Within r²SCAN, rhombohedral TlMnRhSe3 (R3m, #160) is found to have a gain of the lowest order found, collinear or not, over the try's own of 18.6 meV per magnetic atom, a gain of a non-collinear order with the crystal held of 15.1 meV per magnetic atom, an angle between the nearest spins that lie on no one line of 120 °, a gain of a non-collinear order over the lowest collinear one of 13.9 meV per magnetic atom, a gain of a non-coplanar order over the lowest flat or collinear one of 0.0 meV per magnetic atom and a lead of the lowest order, collinear or not, over parallel spins of 143 meV per magnetic atom.
Within r²SCAN, trigonal MgCdFe2S5 (P3m1, #156) is found to have a gain of the lowest order found, collinear or not, over the try's own of 39.8 meV per magnetic atom, a gain of a non-collinear order with the crystal held of 39.0 meV per magnetic atom, an angle between the nearest spins that lie on no one line of 120 °, a gain of a non-collinear order over the lowest collinear one of 29.4 meV per magnetic atom, a gain of a non-coplanar order over the lowest flat or collinear one of 0.0 meV per magnetic atom and a lead of the lowest order, collinear or not, over parallel spins of 380 meV per magnetic atom.
Within r²SCAN, rhombohedral TlMnScSe3 (R3m, #160) is found to have a gain of the lowest order found, collinear or not, over the try's own of 14.2 meV per magnetic atom, a gain of a non-collinear order with the crystal held of 12.8 meV per magnetic atom, an angle between the nearest spins that lie on no one line of 120 °, a gain of a non-collinear order over the lowest collinear one of 11.5 meV per magnetic atom, a gain of a non-coplanar order over the lowest flat or collinear one of 0.0 meV per magnetic atom and a lead of the lowest order, collinear or not, over parallel spins of 115 meV per magnetic atom.
Within r2SCAN+U, rhombohedral NaMoO2 (R-3m, #166) is found to have a gain of the lowest order found, collinear or not, over the try's own of 0.0 meV per magnetic atom, a gain of a non-collinear order with the crystal held of 16.4 meV per magnetic atom, a gain of a non-collinear order over the lowest collinear one of 0.0 meV per magnetic atom, a gain of a non-coplanar order over the lowest flat or collinear one of 0.0 meV per magnetic atom, a lead of the lowest order, collinear or not, over parallel spins of 121 meV per magnetic atom and a magnetisation with spins free to turn of 0.00 T.
Within r²SCAN, rhombohedral KMnRhS3 (R3m, #160) is found to have a gain of the lowest order found, collinear or not, over the try's own of 17.4 meV per magnetic atom, a gain of a non-collinear order with the crystal held of 19.7 meV per magnetic atom, an angle between the nearest spins that lie on no one line of 120 °, a gain of a non-collinear order over the lowest collinear one of 17.4 meV per magnetic atom, a gain of a non-coplanar order over the lowest flat or collinear one of 0.0 meV per magnetic atom and a lead of the lowest order, collinear or not, over parallel spins of 178 meV per magnetic atom.
Ruddlesden–Popper Sr2FeO3F was studied in r²SCAN, where its gain of the lowest order found, collinear or not, over the try's own equals 0.0 meV per magnetic atom, its gain of a non-collinear order with the crystal held equals 0.0 meV per magnetic atom, its gain of a non-collinear order over the lowest collinear one equals 0.0 meV per magnetic atom, its gain of a non-coplanar order over the lowest flat or collinear one equals 0.0 meV per magnetic atom, its lead of the lowest order, collinear or not, over parallel spins equals 282 meV per magnetic atom and its magnetisation with spins free to turn equals 0.00 T.
Within r2SCAN+U, cubic MnF2 (Fm-3m, #225) is found to have a gain of the lowest order found, collinear or not, over the try's own of 0.0 meV per magnetic atom, a gain of a non-collinear order with the crystal held of 0.0 meV per magnetic atom, a gain of a non-collinear order over the lowest collinear one of 0.0 meV per magnetic atom, a gain of a non-coplanar order over the lowest flat or collinear one of 0.0 meV per magnetic atom, a lead of the lowest order, collinear or not, over parallel spins of 7 meV per magnetic atom and a magnetisation with spins free to turn of 0.00 T.